orthorhombic HfTi3O8 (No. 21) / r2SCAN+D3(BJ)-ATM / heat of formation: -3.4 eV atom⁻¹
cubic HfZrMoRh (No. 216) / DFT (LDA) / heat of formation: -0.5 eV atom⁻¹
rhombohedral SrAu2Ga (No. 166) / DFT (LDA) / heat of formation: -0.6 eV atom⁻¹
PtGaSi (F-43m) / DFT-PBEsol / heat of formation: -0.6 eV atom⁻¹
trigonal Nb4CN3 (No. 164) / DFT (LDA) (remark: doubtful: it includes the strain energy of another functional's geometry) / heat of formation: -1.3 eV atom⁻¹
monoclinic Sc6Si2GeSe3 (No. 12) / SG4 / heat of formation: -1.2 eV atom⁻¹
hexagonal HfTiP (No. 189) / revTPSS / heat of formation: -1.2 eV atom⁻¹
cubic WPtCuZn (No. 216) / rSCAN (remark: doubtful: it includes the strain energy of another functional's geometry) / heat of formation: 0.1 eV atom⁻¹
cubic Sc5AgS8 (No. 216) / DFT-r2SCAN / heat of formation: -2.0 eV atom⁻¹
hexagonal La2TeS (No. 194) / DFT-r2SCAN / heat of formation: -2.1 eV atom⁻¹
trigonal TiPtTe4 (No. 164) / DFT (LDA) / heat of formation: -0.6 eV atom⁻¹
orthorhombic NiAu5 (No. 65) / DFT-PBEsol / heat of formation: 0.0 eV atom⁻¹